Simulation summary

r2SCAN gives K2CuP in Cmcm a donor level depth EC − ED (hydrogenic model) of 78.35 meV, a donor Bohr radius of 9.3 Å and an effective static dielectric constant seen by a point charge of 10.1.